First-principles data

At the DFT (r2SCAN) level, orthorhombic C4 Fe1 La2 (No. 72) shows an elastic stiffness C44 of 33.6 GPa, an elastic stiffness C55 of 42.0 GPa and an elastic stiffness C66 of 36.8 GPa.
At the hybrid DFT (HSE06) level, tetragonal HgBr (mercury monobromide) (No. 139) shows a calculated band gap Eg of 2.73 eV.
According to r²SCAN+rVV10, orthorhombic ordered AgBr₀.₇₅Cl₀.₂₅ (No. 59) has an electron effective mass along c of 0.24 m₀, an electron effective mass along the b axis of 0.25 m₀ and an electron effective mass along a of 0.29 m₀.
At the DFT (r2SCAN) level, PtAuIn (Pmc21) shows an absorption cross section per unit volume of a small sphere in water from 400 to 700 nm of 27 μm²/μm³ and an absorption cross section per unit volume of a small sphere in water from 700 to 1350 nm of 6.2 μm²/μm³.
At the DFT (r2SCAN) level, hexagonal C2 Ge1 Si1 Ta4 (No. 187) shows a D(EF) with spin-orbit interaction of 0.29 per eV per atom.
At the DFT (r2SCAN) level, monoclinic Cr2 Te4 Ti1 (No. 8) shows a ΔHf of -0.59 eV per atom.
According to DFT (r2SCAN), tetragonal Bi1 Ga1 Pd2 Ti2 (No. 122) has a conduction-band density-of-states effective mass of 1.1 m₀, an effective density of states at the conduction band edge at 300 K of 2.9e+19 cm^-3, a gap to the next-higher conduction band of 0.00 eV, an effective mass of a hole (m*h) of 1.4 m₀, a density of states effective mass of holes of 4.0 m₀ and a valence-band effective DOS at 300 K of 2e+20 cm^-3.
According to DFT (r2SCAN), tetragonal Cu1 Eu1 O1 Se1 (No. 129) has a Eu 5d orbital occupancy per atom of 1.2, an occupied Eu 5d band center relative to the Fermi level of -3.45 eV, a Eu 4f orbital occupancy per atom of 6.4, an occupied Eu 4f band center relative to the Fermi level of -1.00 eV, a Cu 3d orbital occupancy per atom of 9.7 and an occupied Cu 3d band center relative to the Fermi level of -2.20 eV.
According to hybrid DFT (HSE06), rhombohedral Ge1 In1 Te3 (No. 148) has a calculated minimum direct band gap of 1.28 eV, a calculated band-gap energy (incl. SOC) of 0.95 eV and a calculated spin-orbit-corrected direct band-gap energy of 1.00 eV.
At the DFT (r2SCAN) level, AlVO4 (C2/m) shows an elastic stiffness C44 of 79.4 GPa, an elastic stiffness C55 of 81.7 GPa, an elastic stiffness C66 of 86.6 GPa, an elastic stiffness C15 of 2.3 GPa, an elastic stiffness C25 of -11.9 GPa and an elastic stiffness C35 of 11.7 GPa.
At the DFT (r2SCAN) level, orthorhombic CaSc₂O₄ (calcium scandium oxide) (No. 62) shows an elastic stiffness C44 of 95.5 GPa, an elastic stiffness C55 of 81.8 GPa and an elastic stiffness C66 of 77.4 GPa.
According to DFT (r2SCAN), tetragonal F4 Pd1 Zn1 (No. 82) has an electron mass m* in the basal (ab) plane of 1.6 m₀ and an electron effective mass along c of 7.1 m₀.
At the r²SCAN+U+rVV10 level, VF4 (I4/mmm) shows a V 3d orbital occupancy per atom of 2.7, a V 3d-band center vs. VBM (occupied states) of -3.82 eV, a F 2p orbital occupancy per atom of 5.5 and a F 2p-band center vs. VBM (occupied states) of -3.88 eV.
According to r²SCAN+U shifted to the HSE06 gap, orthorhombic Cs1 F6 Fe1 Ga1 (No. 74) has an a-axis refractive index at 589 nm of 1.51, a refractive index along the b axis at 589 nm of 1.50 and a nc(589 nm) of 1.51.
At the DFT (r2SCAN) level, Sr2PdAlO6 (I4/m) shows a strontium 4d density of states at the Fermi energy per eV per strontium atom of 0.065, a palladium 4d density of states at the Fermi energy per eV per palladium atom of 0.79, an aluminum 3p density of states at the Fermi energy per eV per aluminum atom of 0.008 and an oxygen 2p density of states at the Fermi energy per eV per oxygen atom of 0.64.
According to DFT (r2SCAN), rhombohedral Cs₃AlF₆ (caesium hexafluoroaluminate) (No. 148) has a main component Vzz of the EFG tensor at Al of 0.008 ×10²¹ V/m², a ηQ(Al) of 0.00, a size of the Al NMR quadrupolar coupling CQ of 0.028 MHz, a position of the highest-frequency peak in the aluminum NQR spectrum of 0.008 MHz, a main component Vzz of the EFG tensor at F of 5.37 ×10²¹ V/m² and a ηQ(F) of 0.04.